Calculations on a freestanding sheet of Bi5SbTe9 (biaxially strained in plane by -1%) with r2SCAN+rVV10 yield an ionisation energy of 5.36 eV. Calculations on a sheet of SnSe with HSE06 yield an ionisation energy of 4.86 eV. Calculations on a sheet of SnSSe with LDA yield an ionisation energy of 6.28 eV. Calculations on a freestanding sheet of indium monosulfide with PBE yield an ionisation energy of 6.36 eV. Calculations on a freestanding sheet of SiPH6F with HSE06@PBE (remark: doubtful) yield an ionisation energy of 8.38 eV. Calculations on a freestanding sheet of WSSe (uniaxial ε = +2% along the shortest lattice translation) with WC yield an ionisation energy of 5.44 eV. With TPSS, we obtain for a freestanding sheet of GeCrTe3 (biaxially strained in plane by +2.4%) an ionisation energy of 5.25 eV. With PBEsol, we obtain for a sheet of WO2 an ionisation energy of 6.34 eV.